Simulation summary

| Crystal | Case | Method | Remark | Result |
|---|---|---|---|---|
| gaseous PdBr2 | name: palladium dibromide | ωB97M-V//ωB97X-D3(BJ) | - | Br 4p contribution to the orbital from which the electron is removed in vertical ionisation 76 %; Pd 4d contribution to the orbital from which the electron is removed in vertical ionisation 24 %; root-mean-square radius of the orbital emptied on vertical ionisation 1.7 Å |
| amorphous SiO2 with 4.1 OH per nm² | reaction O-H* + MoO2Br2 → O-MoO2Br* + HBr at a full inhibitor layer of bis(dimethylamino)dimethylsilane (bound by SiMe2(NMe2)2 + H* → SiC4H12N* + C2H7N; 2.1 per nm²), 1.45 nm² cell, gas at 10 Pa | transition-state theory on optB88-vdW//r²SCAN+rVV10 | not checked against measurements; an unconfirmed saddle; one patch of a glass that a learned potential made; the slab has a lower form; with estimated vibrations | Arrhenius activation energy referenced to the adsorbed state at 400 °C 0.81 eV; log10 k$_{fwd}$ (k$_{fwd}$ in s⁻¹, adsorbed reactant) at 400 °C 7.2; lg(k$_{rev}$/s⁻¹), T = 400 °C 10.5; log10 of the reactive sticking probability at 400 °C -4.9 |
| the gas-phase dissociative ionization e⁻ + Ti(iPr)Cl3 → Ti(iPr)Cl2 + Cl⁺ + 2 e⁻ | - | B2GP-PLYP-D3(BJ)//ωB97X-D3(BJ) | not checked against measurements | thermodynamic energy threshold E$_{thr}$ at 0 K 17.34 eV |
| the gas-phase dissociative ionization e⁻ + AsH2Ph → AsH2 + Ph⁺ + 2 e⁻ | - | r²SCAN-D4//ωB97X-D3(BJ) | not checked against measurements | thermodynamic energy threshold E$_{thr}$ at 0 K 11.11 eV |
| bare (0001)-oriented Ru | loss peak (mostly the symmetric C-H stretch of CH3 bonded to O) in the infrared difference spectrum (after less before, reacting groups only, field normal to the surface, 20 cm-1 line width) of the step OMe* + H* → MeOH (earlier: MeOH dissociates at a bond to H), lateral cell size 1.0 nm² | r²SCAN+rVV10 | such values missed their lab check in r2SCAN+rVV10; the product may have lower forms | harmonic wavenumber 2998 cm^-1 |
| N(CH$_{3}$)$_{3}$* → CH$_{3}$N(CH$_{2}$)CH$_{3}$* + H* on the Al-terminated Al$_{3}$Ti(110) surface | - | r²SCAN+rVV10//rev-vdW-DF2 | not checked against measurements | reaction energy with each species adsorbed separately 0.31 eV |
| non-crystalline Si$_{3}$N$_{4}$ | reaction Si-N + H2S → Si-SH + H-N of one molecule with one Si-N bond, single reaction site picked for a low TS: breaking bond 1.82 Å, first shell of attacked Si 4 N, first shell of leaving N 3 Si, angles to the bond at leaving atom 90° and 134° | transition-state theory on r²SCAN+rVV10 | not checked against measurements; a learned potential made the glass; other bonds change too; may be several orders of magnitude too high; the highest of 2 saddles; the molecule is no longer intact at the start; no tunnelling or back reaction | common logarithm of the rate constant in s⁻¹ at T = 25 °C, given a molecule neighboring the bond 7.0 |
| gas-phase reaction Rh(acac)(chd) → Rh(chd) + acac | acac: acetylacetonato, chd: 1,3-cyclohexadiene | a collision-limit estimate on ωB97M(2)//PBE0-D3(BJ) | not checked against measurements; a structure keeps a stray imaginary mode | log10(k∞,max/s⁻¹) at 200 °C -30.0; log10(k∞,max/s⁻¹) at 300 °C -21.0; log10(k∞,max/s⁻¹) at 400 °C -14.6 |